Computed values

When the Sb-Te pair (Sb_Si–Te_Si) in diamond cubic silicon (total magnetic moment 1 μB for q = +2 and 0 μB for q = +1) is calculated with HSE06 (remark: it has rearranged away from the named sites; the pair isn't bound at some charges; other motions may carry the capture; one vibration describes it poorly; such barriers missed their lab check, and real ones can be far lower), the Marcus barrier for electron capture in charge state +2 is 0.13 eV.

When a N interstitial in cubic gallium arsenide (total magnetic moment 1 μB for q = 0 and 0 μB for q = -1) is calculated with HISS (remark: such barriers missed their lab check, and real ones can be far lower), the Marcus barrier for electron capture in charge state 0 is 0.01 eV.

We ran r²SCAN on the Cl-C pair (Cl_C–Cᵢ) in 4H-silicon carbide in No. 186 (at a hexagonal (h) C lattice site, total spin moment 0 μB in the +1 charge state and 1 μB in the 0 charge state, a metastable rather than ground state in the +1 charge state) (remark: it has rearranged away from the named sites; such barriers missed their lab check, and real ones can be far lower) and found that its Marcus barrier for electron capture in charge state +1 is 0.05 eV, its ΔE_b for hole capture, q = 0 (classical, from potential energy curves along the configuration coordinate) is 1.41 eV and its ΔE_b for h⁺ capture (Marcus), initial charge state 0 is 0.98 eV.

We ran r²SCAN on C on O's site next to interstitial H in bixbyite In2O3 in Ia-3 (net spin 0 μB at charge +3 and 1 μB at charge +2, in a metastable form at charge +3) (remark: it has rearranged away from the named sites; one charge is never the lowest (negative U); the host also self-traps holes; from an extrapolated curve; such barriers missed their lab check, and real ones can be far lower) and found that its ΔE_b for h⁺ capture (Marcus), initial charge state +2 is 0.06 eV.